HSE06+D3(BJ) gives HfPtSSe3 (P3m1) a calculated band gap of 0.38 eV.

HSE06 predicts that BaCaZnAu2 intermetallic (#119) has a calculated band gap of 0.00 eV.

DD-RSH-CAM gives InVO4 (Cmcm) a calculated band gap of 6.39 eV.

WC predicts that YAlO3 (Pnma) (+2.4% uniaxial strain along [100], other dimensions held) has a calculated band gap of 5.52 eV.

HISS gives ordered MnAs1.5P2.5 (#1) a calculated band gap of 1.71 eV.

DD-r2SCANH gives ordered ZnSe0.8Te0.2 (#44) a calculated band gap of 2.39 eV.

DD-RSH-CAM predicts that RbAuSeTe2 (#15) has a calculated band gap of 1.27 eV.

optB86b-vdW predicts that ScRhTe (scandium rhodium telluride) (#216) (+2.25% biaxial strain parallel to (001)) has a calculated band gap of 0.23 eV.

GW (G₀W₀@PBE) gives half-Heusler TiCoSb (F-43m) (+1.5% biaxial strain in the (001) plane, other dimensions held) a calculated band gap of 1.37 eV.

HSE06 gives calcium metaniobate (#12) (+1% biaxial strain in (001), no Poisson relaxation) a calculated band gap of 5.33 eV.

RS-DDH gives Y2Ga2AlN5 (R-3m) (on the lattice of Y2Sc2AlN5) a calculated band gap of 1.89 eV.

HSE06+D3(BJ) predicts that SrCdAsI (R-3m) (on the lattice of SrZnAsI) has a calculated band gap of 2.13 eV.

HSE06+D3(BJ) gives CdI2-type zirconium ditelluride (+1.5% axial strain in the [1-100] direction) a calculated band gap of 0.00 eV.

r2SCAN predicts that TiNbNi2Zn2 intermetallic (#164) (-2% axial strain in the [1-100] direction) has a calculated band gap of 0.00 eV.

WC gives Ba3SrGe2Te8 (#6) (remark: doubtful: the gap is so narrow that the bands may be crossed or inverted) a calculated band gap of 0.06 eV.

PBEsol gives FeGaGe (iron gallium germanide) (#216) a calculated band gap of 0.00 eV.